First-principles data

rock-salt MgO, complex of F at the O position and Ga at the Mg position, charge state 0 by DFT-r2SCAN => Bader charge of Mg (mean over 4 atoms 2.3 Å from the defect's centre) 1.68 e, Bader charge of O (mean over 4 atoms 2.6 Å from the defect's centre) -1.63 e, Bader charge of Mg (one atom 3.1 Å from the defect's centre) 1.66 e, Bader charge of O (one atom 3.4 Å from the defect's centre) -1.60 e, Bader charge of O (mean over 4 atoms 3.6 Å from the defect's centre) -1.67 e